tetragonal AmOBr (P4/nmm, no. 129) | MS-B86bl (remark: doubtful) | electronic DOS in a window of about ±0.2 eV centered on the Fermi energy 1.663 states/eV per atom | spin polarization near EF 100 %
perovskite-type Mn₄C | LDA (remark: doubtful: it includes the strain energy of another functional's geometry) | E_form 0.12 eV atom⁻¹